Cu2 Ge1 S3 Te1 Zn1 (space group P1, triclinic), at p = 6 GPa by ωB97X => calculated smallest direct gap 5.723 eV
pyrite-type GeN2 (space group Pa-3), -2% uniaxial strain along [111] by DFT-HSE06 => calculated smallest direct gap 4.758 eV, median energy of the optical transitions 10.53 eV, energy relative to the unstrained cell 7.178 meV/atom, uniaxial stress, positive in tension -13.28 GPa
Bi2 Cl1 S3 Sc1 Se1 (space group Cm, monoclinic), (001) in-plane biaxial strain of +1.5%, no out-of-plane cell relaxation by DFT-HSE06 => calculated smallest direct gap 2.801 eV, energy relative to the unstrained cell 3.341 meV/atom, mean in-plane stress, positive in tension 1.512 GPa
Au1 Cs5 O2 Te1 (space group P4/mmm, tetragonal), -0.75% [001] uniaxial strain by DFT-HSE06 => calculated smallest direct gap 2.237 eV, median energy of the optical transitions 6.974 eV, energy relative to the unstrained cell 0.235 meV/atom, uniaxial stress, positive in tension -0.240 GPa
ordered ZrPtSn0.25Ge0.25Si0.5 (space group Pm, monoclinic), -2.4% [001] uniaxial strain by GW (G0W0 from r²SCAN) => calculated smallest direct gap 1.446 eV
As1 Ga2 In4 P5 (space group P3m1, trigonal) by DFT-HSE06 => calculated smallest direct gap 0.923 eV
LiAlS2 (space group R3m) by r²SCAN50 => calculated smallest direct gap 6.447 eV, median energy of the optical transitions 10.65 eV
C4H10N12O8 (space group C2/c, monoclinic) by r²SCAN+D3(BJ) => calculated smallest direct gap 3.632 eV
MgCd2ZnS4 (space group P-42m) by DFT-HSE06 => calculated smallest direct gap 2.846 eV, hole mass (harmonic mean over directions) 0.478 m_e
ordered Hg0.2Mg0.8Se0.4Te0.6 (space group R3m, rhombohedral), -0.8% [11-20] uniaxial strain by LAK => calculated smallest direct gap 1.263 eV
orthorhombic SiSe2, (001) in-plane biaxial strain of +3%, no out-of-plane cell relaxation by GLLB-SC => calculated smallest direct gap 3.697 eV
ScGaAlN3 (space group P3m1), +1.8% shear strain between [0001] and [11-20] by GW (G0W0 from PBE) => calculated smallest direct gap 3.236 eV